{"compound": "amorphous SiO2 with 4.1 F per nm²", "system": "reaction F* + Hf(MeCp)2Me(OMe) → Me* + Hf(MeCp)2F(OMe) (Hf(MeCp)2Me(OMe) = methoxo(methyl)bis(methylcyclopentadienyl)hafnium), 1.45 nm² cell", "method": "HSE06-D3(BJ)//r2SCAN+rVV10", "remark": "r2SCAN+rVV10 missed its lab check on barriers; a lower path may exist; one patch of a glass that a learned potential made; the slab has a lower form", "E_TS relative to the separated reactants [eV]": 0.27}
{"compound": "amorphous HfO₂ with 6.7 OH/nm²", "system": "tetrakis(ethylmethylamido)hafnium adsorbed, 1.19 nm² of surface per supercell", "method": "transition-state theory on ωB97M-V//r2SCAN+rVV10", "remark": "not checked against measurements; crowded by its periodic images; includes a rearrangement of the surface; one patch of a glass that a learned potential made", "Arrhenius parameter E_a of molecular desorption at 250 °C [eV]": 2.25, "log10(k_des/s⁻¹) for molecular desorption at 150 °C": -3.5, "log10(k_des/s⁻¹) for molecular desorption at 250 °C": 1.6, "log10(k_des/s⁻¹) for molecular desorption at 350 °C": 5.1, "log10(k_des/s⁻¹) for molecular desorption at 450 °C": 7.6}
{"compound": "bare Ru(0001)", "system": "reaction Ru(EtCp)2 → C14H17Ru* + H* (by C-H scission; Ru(EtCp)2 = bis(ethylcyclopentadienyl)ruthenium) at a full inhibitor layer of 1-octanethiol (bound by OctSH → C8H17S* + ½ H2; 5.7 per nm²), less one molecule per cell,, 1.57 nm² cell, gas at 10 Pa", "method": "transition-state theory on r2SCAN+rVV10", "remark": "not checked against measurements; an unconfirmed saddle; the reference layer relaxed to a lower form; with estimated vibrations", "Arrhenius activation energy of the reaction from the adsorbed state at 250 °C [eV]": 1.34, "log10(A / s⁻¹) for the reaction from the adsorbed state at 250 °C": 12.8, "log10 k_fwd (k_fwd in s⁻¹, adsorbed reactant) at 250 °C": -0.1, "log10 of the backward rate constant (s⁻¹) at 250 °C": 8.6, "log10 of the probability of reaction per gas-surface collision at 250 °C": -14.2}
{"compound": "Si₀.₅Ge₀.₅(100)(2×1) at 1 ML H coverage (one H on each dimer atom)", "system": "reaction Si-H* + PH2(tBu) → Si-PH(tBu)* + H2 (PH2(tBu) = (tert-butyl)phosphine), surface cell area 1.22 nm², p = 10 Pa", "method": "transition-state theory on optB88-vdW//r2SCAN+rVV10", "remark": "r2SCAN+rVV10 missed its lab check on sticking probabilities; one random arrangement of the alloy; with estimated vibrations", "log10 of the site-normalised net rate (s⁻¹) at 150 °C, parallel reactions not considered": -16.6, "log10 of the site-normalised net rate (s⁻¹) at 250 °C, parallel reactions not considered": -13.4, "log10 of the site-normalised net rate (s⁻¹) at 350 °C, parallel reactions not considered": -11.2, "log10 of the site-normalised net rate (s⁻¹) at 450 °C, parallel reactions not considered": -9.7}
{"compound": "bare TiN(100)", "system": "Mo(CO)6 adsorbed on a full inhibitor layer of butanal (bound by butanal → C4H7O* + ½ H2; 5.6 per nm²), 1.78 nm² cell, gas at 10 Pa", "method": "transition-state theory on rev-vdW-DF2//r2SCAN+rVV10", "remark": "not checked against measurements; with estimated vibrations", "log10(equilibrium coverage) of the molecularly adsorbed species at 250 °C, as a fraction of sites and with reactions neglected": -9.1}
{"compound": "disordered RuO₂ on Ru(0001) with an OH density of 3.8 nm⁻² (ruthenium native-oxide model)", "system": "reaction [C4H11O3P]* + Ru(tmm)(CO)3 → [C4H11O3P]Ru(tmm)(CO)2* + CO (Ru(tmm)(CO)3 = tricarbonyl(trimethylenemethane)ruthenium) at a full inhibitor layer of butylphosphonic acid (bound by BuPO3H2 + OH* → PC4H10O3* + H2O; 3.8 per nm²), surface cell area 1.57 nm², p = 10 Pa", "method": "transition-state theory on optB88-vdW//r2SCAN+rVV10", "remark": "not checked against measurements; its electronic state is in doubt; one patch of a glass that a learned potential made; with estimated vibrations", "Arrhenius activation energy of the reaction from the adsorbed state at 250 °C [eV]": 1.86, "log10 k_fwd (k_fwd in s⁻¹, adsorbed reactant) at 250 °C": -5.1, "log10 of the backward rate constant (s⁻¹) at 250 °C": 6.3, "Arrhenius-form activation energy for release of the gaseous product from the surface at 250 °C [eV]": 0.48, "log10 k in s⁻¹ for the product desorption step at 250 °C": 9.7, "log10 of the probability of reaction per gas-surface collision at 250 °C": -15.3}
{"compound": "bare W(110)", "system": "reaction MoF6 → MoF5* + F* at a full inhibitor layer of butanethiol (bound by BuSH → C4H9S* + ½ H2; 6.1 per nm²), less one molecule per cell,, 1.48 nm² cell", "method": "r2SCAN+rVV10", "remark": "not checked against measurements; the inhibitors move aside, over an unknown barrier; the reference layer relaxed to a lower form", "ΔE, separated reactants → adsorbed products [eV]": -4.25}
{"compound": "bare (111) face of copper", "system": "reaction C4H7O2* + H2O → nPrCOOH + OH* at a full inhibitor layer of butanoic acid (bound by nPrCOOH → C4H7O2* + ½ H2; 6.1 per nm²), 1.48 nm² of surface per supercell", "method": "rev-vdW-DF2//r2SCAN+rVV10", "remark": "r2SCAN+rVV10 missed its lab check on layers' densities and losses; a higher saddle may lie on the way; a lower path may exist; includes a rearrangement of the surface", "activation barrier relative to the adsorbed state [eV]": 1.15}